DFT results

formula; symmetry; case; functional; result
CuAlTeSe; Cc; at 600 K; r²SCAN; "lattice thermal conductivity along the a axis 2.9 W/(m·K); lattice thermal conductivity along the b axis 2.8 W/(m·K); lattice thermal conductivity along [001] 3.1 W/(m·K)"
tetragonal potassium azide; -; valence-band holes; r2SCAN + SOC; "thermopower S with 1e+18 carriers/cm³ at 300 K 616 μV/K; thermopower S with 1e+19 carriers/cm³ at 300 K 418 μV/K; thermopower S with 1e+20 carriers/cm³ at 300 K 229 μV/K; thermopower S with 1e+21 carriers/cm³ at 300 K 90 μV/K"